Simulation summary

r2SCAN+rVV10 predicts that a-Al2O3-MgO-SiO2 (molar ratio 51.5:33.3:15.2) (remark: a learned potential made the glass) has a dielectric constant (electronic part) of 2.75 and an εs of 8.20.
r2SCAN+rVV10 predicts that a-SiO2-BaO (molar ratio 63:37) (remark: a learned potential made the glass) has a dielectric constant (electronic part) of 2.68 and an εs of 9.48.
r2SCAN+rVV10 predicts that a-Si0.88Zr0.12O0.32N1.12 (remark: a learned potential made the glass) has a dielectric constant (electronic part) of 4.24 and an εs of 10.4.
r2SCAN+rVV10 gives a-HfO2-Y2O3-ZrO2 (molar ratio 84.3:8.1:7.6) (remark: a learned potential made the glass) a dielectric constant (electronic part) of 4.26 and an εs of 19.4.
r2SCAN+rVV10 gives a-Se81Si14Ge5 (remark: a learned potential made the glass) a dielectric constant (electronic part) of 5.98 and an εs of 7.37.
r2SCAN+rVV10 gives a-Hf0.54Al0.46O0.71N0.71 (remark: a learned potential made the glass) a dielectric constant (electronic part) of 4.97 and an εs of 18.8.
r2SCAN+rVV10 predicts that amorphous Hf90Al5Si5 oxynitride with 50% N (remark: a learned potential made the glass) has a dielectric constant (electronic part) of 5.80 and an εs of 23.9.
r2SCAN+rVV10 predicts that amorphous Al54Hf32Zr14 oxide (remark: a learned potential made the glass) has a dielectric constant (electronic part) of 3.62 and an εs of 15.5.
r2SCAN+rVV10 gives a-SiO2-B2O3 (molar ratio 83:17) (remark: a learned potential made the glass; the cells have voids) a dielectric constant (electronic part) of 2.13 and an εs of 3.68.
r2SCAN+rVV10 gives amorphous Sn8Se92 (remark: a learned potential made the glass) a dielectric constant (electronic part) of 7.65 and an εs of 10.1.
r2SCAN+rVV10 predicts that a-ZnO-WO3-Ga2O3 (molar ratio 80.6:14.7:4.7) (remark: a learned potential made the glass) has a dielectric constant (electronic part) of 4.08 and an εs of 14.6.
r2SCAN+rVV10 predicts that a-In2O3-ZnO (34.7 mol% ZnO, balance In2O3) (remark: a learned potential made the glass) has a dielectric constant (electronic part) of 4.58 and an εs of 15.1.
r2SCAN+rVV10 predicts that a-GeO2-BaO-SiO2 (molar ratio 39:37:24) (remark: a learned potential made the glass) has a dielectric constant (electronic part) of 2.89 and an εs of 9.74.
r2SCAN+rVV10 predicts that a-Al0.89La0.11O0.7N0.53 (remark: a learned potential made the glass) has a dielectric constant (electronic part) of 3.69 and an εs of 11.2.
r2SCAN+rVV10 predicts that amorphous Ge25Ga13Se62 (remark: a learned potential made the glass) has a dielectric constant (electronic part) of 6.95 and an εs of 11.5.
r2SCAN+rVV10 gives a-SiO2-Al2O3-TiO2 (molar ratio 71.1:11.1:17.8) (remark: a learned potential made the glass) a dielectric constant (electronic part) of 2.55 and an εs of 5.65.
r2SCAN+rVV10 gives a-Y2O3-ZrO2-HfO2-Ta2O5 (molar ratio 50.4:29.5:15.5:4.7) (remark: a learned potential made the glass) a dielectric constant (electronic part) of 4.14 and an εs of 20.5.
r2SCAN+rVV10 predicts that a-Nb2O5-PbO-TeO2 (molar ratio 14.9:18.4:66.7) (remark: a learned potential made the glass) has a dielectric constant (electronic part) of 4.50 and an εs of 27.2.
r2SCAN+rVV10 gives a-HfO2-MgO-La2O3 (molar ratio 85.4:10.4:4.2) (remark: a learned potential made the glass) a dielectric constant (electronic part) of 4.31 and an εs of 20.9.
r2SCAN+rVV10 gives a-Si0.78B0.13Ca0.09O0.39N0.97 (remark: a learned potential made the glass) a dielectric constant (electronic part) of 3.54 and an εs of 8.16.
r2SCAN+rVV10 gives a-Al2O3-SiO2 (molar ratio 50.4:49.6) (remark: a learned potential made the glass) a dielectric constant (electronic part) of 2.59 and an εs of 6.65.
r2SCAN+rVV10 gives a-Si0.83Mg0.17O0.45N0.92 (remark: a learned potential made the glass) a dielectric constant (electronic part) of 3.52 and an εs of 8.07.
r2SCAN+rVV10 gives amorphous Al58Sc22Si20 oxide (remark: a learned potential made the glass) a dielectric constant (electronic part) of 2.98 and an εs of 8.71.
r2SCAN+rVV10 predicts that amorphous Y2O3-doped Al2O3 (18 mol% Y2O3) (remark: a learned potential made the glass) has a dielectric constant (electronic part) of 2.99 and an εs of 9.99.
r2SCAN+rVV10 gives a-HfO2-Al2O3-ZrO2-TiO2 (molar ratio 51.7:14.9:25.3:8) (remark: a learned potential made the glass) a dielectric constant (electronic part) of 4.22 and an εs of 19.4.
r2SCAN+rVV10 gives a-HfO2-WO3-La2O3 (molar ratio 56.5:30.5:13) (remark: a learned potential made the glass) a dielectric constant (electronic part) of 4.17 and an εs of 20.4.
r2SCAN+rVV10 gives amorphous TiO2-doped GeO2 (11 mol% TiO2) (remark: a learned potential made the glass) a dielectric constant (electronic part) of 2.78 and an εs of 6.16.
r2SCAN+rVV10 gives a-La2O3-HfO2 (molar ratio 36.1:63.9) (remark: a learned potential made the glass) a dielectric constant (electronic part) of 4.17 and an εs of 22.3.
r2SCAN+rVV10 predicts that a-Si44S34Ge22 (remark: a learned potential made the glass) has a dielectric constant (electronic part) of 9.54 and an εs of 12.4.
r2SCAN+rVV10 gives a-ZnO-In2O3-Ga2O3-SnO2 (molar ratio 65.4:13.6:9.9:11.1) (remark: a learned potential made the glass) a dielectric constant (electronic part) of 4.23 and an εs of 13.3.
r2SCAN+rVV10 gives amorphous Si63B37 oxynitride with 52% N (remark: a learned potential made the glass) a dielectric constant (electronic part) of 3.02 and an εs of 5.49.
r2SCAN+rVV10 gives amorphous ZnO-doped In2O3 (13.1 mol% ZnO) (remark: a learned potential made the glass) a dielectric constant (electronic part) of 4.55 and an εs of 16.5.